DFT results

According to r2SCAN, the $\mathrm{N_{O}}$–$\mathrm{H_{i}}$ center in monoclinic hafnium dioxide (charge +2, on the O site with 3 Hf at 2.04 to 2.14 Å, atom: Hf with 6 O at 2.08 to 2.21 Å and 1 N at 2.27 Å, 2.3 Å from the defect) has a QTAIM atomic charge of Hf in the ground state of 2.62 e and a defect-induced change in the Bader charge on hafnium of -0.03 e.